added lanthanum atom in amorphous silicon oxycarbide with 9% C and no H, net charge +1, mean of the cells
functional: r²SCAN
remark: the glass is a bond-switching model
Bader charge of lanthanum (La) at the beginning of the diffusion hop: 2.12 e
total magnetic moment in the initial state of migration: 0 Bohr magnetons
first-neighbor distance of La at the starting point of the migration path: 2.24 Å
E_strain of the glass (initial state of migration): 5.56 eV